Simulation summary

Calculations on SiH<sub>2</sub>Cl* on Co/Si-terminated CoSi(100) with r2SCAN+rVV10//rev-vdW-DF2 (remark: the same calculation in rev-vdW-DF2 missed its lab check; the slab's lower magnetic state isn't used) yield a formation energy (against SiH4(g), HCl(g) and H2(g)) of -2.54 eV.
Calculations on a free-standing (001) film of 6 cation layers cut from tetragonal (P42/nmc) HfO2 (indexed on a 3.6 × 3.6 × 5.2 Å cell, with 1 × (O replaced by NH) on each face per 25 Å² cell) with PBEsol on r2SCAN+rVV10 geometries (remark: not checked against measurements; it may have no barrier to the lower form; only metastable) yield a surface energy (mean of both faces, relative to the crystal and free NH3 and H2O at 0 K) of 2.03 J/m2, an energy relative to the bulk monoclinic (P21/c) phase and free NH3 and H2O at 0 K of 672.0 meV per cation and an energy change from the bare film (per O replaced by NH, taking up NH3 and giving off H2O, negative if favorable) of 0.932 eV.
With r2SCAN on r2SCAN+rVV10 geometries, we obtain for a surface Ir atom (bonded to 9 Ir, and to C of the adsorbate; 1.2 Å below the adsorbate-free surface's top heavy atom) beside reacted ZnMe2 (split into CH3Zn (on Ir) and CH3 (on Ir)) on Ir(111)-(2×2) with 0.25 ML of O in fcc sites (at a coverage of 0.98/nm²) (remark: other products may be lower) a Bader charge of Ir (ground state) of 0.08 e and a Bader charge of Ir (with the core hole, counting its charge) of -0.10 e.
Calculations on the aqueous cleavage of the Si-N bond of Si(NHSiH3)F2-NHSiH3 (a cluster model of silicon nitride) by HF with H3O⁺ (3 further explicit waters, etchant at 1 mol/L, its parts already together, associative path) with ωB97M-V/SMD//B3LYP-D4 (remark: this method missed its lab check; the change with temperature is unreliable; ωB97M-V's Si-N barriers are far below those from measured etch rates) yield a Gibbs energy barrier at 80 °C (largest rise from the reactants or any minimum reached first) of 52.9 kJ/mol and a log10 of the Eyring rate per bond in s⁻¹ (80 °C, 1 mol/L of preassociated etchant) of 5.0.
With transition-state theory on optB88-vdW//r2SCAN+rVV10, we obtain for MoOCl4 adsorbed on clean C54-TiSi<sub>2</sub>(001) (lateral cell area: 1.57 nm²) (remark: not checked against measurements; a lower, reacted state exists; the slab has a lower form) a Arrhenius activation energy of molecular desorption (250 °C) of 6.29 eV, a log10 of the rate constant of molecular desorption in s⁻¹ (150 °C) of -56.3, a log10 of the rate constant of molecular desorption in s⁻¹ (250 °C) of -41.9, a log10 of the rate constant of molecular desorption in s⁻¹ (350 °C) of -32.2 and a log10 of the rate constant of molecular desorption in s⁻¹ (450 °C) of -25.2.
With HSE06-D3(BJ)//r2SCAN+rVV10, we obtain for the reaction O-H* + HfCl4 → O-HfCl3* + HCl at a full inhibitor layer of butylphosphonic acid (bound by BuPO3H2 + OH* → PC4H10O3* + H2O; 5.4 per nm²), less one molecule per cell, on OH-terminated amorphous Al<sub>2</sub>O<sub>3</sub> (7.2 OH nm⁻²) (lateral cell area: 1.11 nm²) (remark: not checked against measurements; one patch of a glass that a learned potential made; the reference layer relaxed to a lower form; the slab has a lower form) a reaction energy (from the separated reactants to the separated products) of 0.13 eV.
With r2SCAN, we obtain for R3m InGaZnO<sub>4</sub> with 25% of the Zn atoms replaced by Zr (3.1×10²¹ cm⁻³) (non-SOC calculation, crystal with distinct Ga and Zn layers, ordered array of charge-neutral dopants, undoped lattice constants from r2SCAN) (remark: not checked against measurements) a shift of the conduction band edge on doping (aligned at the host's cores) of -0.125 eV, a spectral weight kept by the conduction band edge of 95 % and a share of the conduction band edge on Zr of 1.5 %.
Calculations on the ligand transfer F* + Al(CH3)3 → CH3* + AlF(CH3)2, which hands CH3 to a top In atom (originally bonded to 3 O and 3 F) on fluorine-terminated bixbyite-type In<sub>2</sub>O<sub>3</sub>(111) with a F surface density of 3.4 nm⁻² (lateral cell area of 1.78 nm²) with r2SCAN+rVV10 yield a length of the new C-In bond in the product of 2.20 Å.